## (101) surface of α-cristobalite SiO₂ with a single-silanol density of 4.9 nm⁻², C atom (in C4H11NSi; bonded to 2 H and Si) of the adsorbed product of the step O-SiMe2(NMe2)* + H → O-SiMe(NMe2)(CH2)* + H2 (earlier: SiMe2(NMe2)2 binds at O-H and loses NMe2 as HNMe2), coverage 0.61 per nm²
r2SCAN on r2SCAN+rVV10 geometries results
remark: the product may have lower forms
Bader effective charge of carbon in the ground state: -0.77 e
ground-state local spin moment of C: 0.45 Bohr magnetons